crystal, space group, system, functional, result
tetragonal Sc4HfCd, P4/mmm, -, WC, DOS within ~0.2 eV of E_F 1.435 states/eV per atom
monoclinic Zr4CN3, P2/m, -, r2SCAN+SOC, DOS within ~0.2 eV of E_F 0.279 states/eV per atom
MgHg3RhNi, C2/m, at 12 GPa, r2SCAN+rVV10, DOS within ~0.2 eV of E_F 0.387 states/eV per atom
hexagonal SrPdAs, P63/mmc, -, DFT-HSE06, DOS within ~0.2 eV of E_F 0.467 states/eV per atom
monoclinic Au2CuSn, Pm, -, DFT-PBEsol, DOS within ~0.2 eV of E_F 0.326 states/eV per atom; shear modulus (VRH average) 19.08 GPa; E_VRH 53.23 GPa; free-carrier plasma energy averaged over all directions 6.909 eV; ⟨ρλ⟩ (orientational average) 11.00 10⁻¹⁶ Ω m²; Poisson's ratio (Voigt–Reuss–Hill average) 0.395
tetragonal LaIrGe2Si, I4mm, -, DFT-PBEsol, DOS within ~0.2 eV of E_F 0.327 states/eV per atom; shear modulus (VRH average) 60.19 GPa; E_VRH 154.6 GPa; c11 210.0 GPa; c12 62.50 GPa; c13 85.09 GPa
tetragonal W2Al, I4/mmm, -, DFT-r2SCAN, DOS within ~0.2 eV of E_F 0.695 states/eV per atom; average v_F 3.972 10⁵ m/s
trigonal CuAsSe, P-3m1, -, DFT-PBEsol, DOS within ~0.2 eV of E_F 0.302 states/eV per atom
cubic Rh2CuSn, Fm-3m, in the unit cell of Rh2CuGe, rMS-RPBEl, DOS within ~0.2 eV of E_F 0.342 states/eV per atom; average v_F 5.767 10⁵ m/s
orthorhombic ZrAgPdAu, Pmmm, -, vdW-DF-cx, DOS within ~0.2 eV of E_F 0.744 states/eV per atom; average v_F 4.298 10⁵ m/s
FeTaF6, Fm-3m, -2% uniaxial strain along [001], DFT-PBEsol, DOS within ~0.2 eV of E_F 0.579 states/eV per atom; DOS spin polarization near E_F -100 %; highest spin moment of any atom 3.247 μ_B; ΔE vs. the undeformed cell 2.978 meV atom⁻¹; σ_uniaxial (tensile > 0) -3.240 GPa
orthorhombic ordered Ta0.25Nb0.75Mo, Pmmm, "ε_[010] = +1.6%, uniaxial", DFT (LDA), DOS within ~0.2 eV of E_F 0.622 states/eV per atom
Sc4AsS4, I4/m, -, DFT-PBEsol, DOS within ~0.2 eV of E_F 0.261 states/eV per atom; shear modulus (VRH average) 52.78 GPa; E_VRH 129.8 GPa; c11 167.2 GPa; c12 29.09 GPa; c13 31.61 GPa
rhombohedral Zn2Cu3Ge, R-3m, -, DFT-r2SCAN, DOS within ~0.2 eV of E_F 0.261 states/eV per atom; free-carrier plasma energy averaged over all directions 6.416 eV; Drude plasma frequency for light polarized in the basal plane 6.418 eV; intraband plasma frequency ω_p (E ∥ c) 6.412 eV; ⟨ρλ⟩ (orientational average) 11.69 10⁻¹⁶ Ω m²; ab-plane ρ × λ 11.84 10⁻¹⁶ Ω m²
monoclinic tungsten diarsenide, C2/m, "+3% [010] uniaxial strain, lateral dimensions fixed", DFT (LDA), DOS within ~0.2 eV of E_F 0.438 states/eV per atom
orthorhombic Ta3Rh5, Cmmm, biaxially strained by -1.6% in the (001) plane, optB88-vdW, DOS within ~0.2 eV of E_F 0.810 states/eV per atom
NbWSiC3, P3m1, -, rev-vdW-DF2, DOS within ~0.2 eV of E_F 0.445 states/eV per atom
rhombohedral Ag2InSnSb2, R3m, -, DFT (LDA), DOS within ~0.2 eV of E_F 0.428 states/eV per atom
trigonal Zr2TaSiC4, P3m1, biaxially strained by -1.5% in the (11-20) plane, DFT-r2SCAN, "DOS within ~0.2 eV of E_F 0.378 states/eV per atom; ΔE vs. the undeformed cell 5.864 meV atom⁻¹; average in-plane normal stress (+ tensile, − compressive) -4.280 GPa"
L12 PtPd3, Pm-3m, -2% biaxial strain in the (001) plane, DFT-r2SCAN, "DOS within ~0.2 eV of E_F 1.752 states/eV per atom; ΔE vs. the undeformed cell 6.650 meV atom⁻¹; average in-plane normal stress (+ tensile, − compressive) -3.898 GPa"
MnCu5, Cmmm, -, HSEsol, DOS within ~0.2 eV of E_F 0.264 states/eV per atom; DOS spin polarization near E_F -5.81 %; highest spin moment of any atom 4.309 μ_B
Ta2VC2Si, I4mm, -, DFT-HSE06, DOS within ~0.2 eV of E_F 0.314 states/eV per atom
tetragonal ordered CuS0.5Te0.5, P-4m2, biaxially strained by +0.8% in the (100) plane, DFT-PBEsol, "DOS within ~0.2 eV of E_F 0.611 states/eV per atom; average v_F 4.775 10⁵ m/s; free-carrier plasma energy averaged over all directions 4.814 eV; ⟨ρλ⟩ (orientational average) 12.69 10⁻¹⁶ Ω m²; ΔE vs. the undeformed cell 0.813 meV atom⁻¹; average in-plane normal stress (+ tensile, − compressive) 0.676 GPa"
tetragonal Ti2CuIn, P4/mmm, in the unit cell of Ti2PdIn, HISS, DOS within ~0.2 eV of E_F 0.416 states/eV per atom; DOS spin polarization near E_F 15.67 %
CoAlGe, P4/nmm, "+2% biaxial strain in the (110) plane, other dimensions held", r2SCAN+SOC, DOS within ~0.2 eV of E_F 0.336 states/eV per atom; highest spin moment of any atom 0.692 μ_B; highest atom-resolved orbital moment m_L in absolute value 0.027 μ_B
BaMgAuGa2, Imm2, -, DFT-PBEsol, DOS within ~0.2 eV of E_F 0.490 states/eV per atom; shear modulus (VRH average) 27.63 GPa; E_VRH 71.18 GPa; free-carrier plasma energy averaged over all directions 4.325 eV; ⟨ρλ⟩ (orientational average) 16.81 10⁻¹⁶ Ω m²; Poisson's ratio (Voigt–Reuss–Hill average) 0.288
trigonal MgAu2ZnGa, P3m1, -, DFT-PBEsol, DOS within ~0.2 eV of E_F 0.245 states/eV per atom
orthorhombic tantalum monoboride, Cmcm, biaxially strained by +0.8% in the (001) plane, DFT-HSE06, "DOS within ~0.2 eV of E_F 0.192 states/eV per atom; average v_F 7.190 10⁵ m/s; ΔE vs. the undeformed cell 2.783 meV atom⁻¹; average in-plane normal stress (+ tensile, − compressive) 4.916 GPa"
monoclinic AgIn2NiBiSb, C2, -, DFT-HSE06, DOS within ~0.2 eV of E_F 0.401 states/eV per atom
orthorhombic Mn3Ga2Al, Cmmm, -, r2SCAN+rVV10, DOS within ~0.2 eV of E_F 0.443 states/eV per atom; DOS spin polarization near E_F -33.80 %; highest spin moment of any atom 2.971 μ_B
tetragonal Y3Au2Ga, P4/mmm, -, r2SCAN+SOC, DOS within ~0.2 eV of E_F 0.524 states/eV per atom
orthorhombic CrNbC2, Pmm2, -, DFT-HSE06, DOS within ~0.2 eV of E_F 0.511 states/eV per atom; average v_F 3.547 10⁵ m/s; shear modulus (VRH average) 116.0 GPa; E_VRH 310.9 GPa; Poisson's ratio (Voigt–Reuss–Hill average) 0.340; isotropic aggregate V_P 8.136 km s⁻¹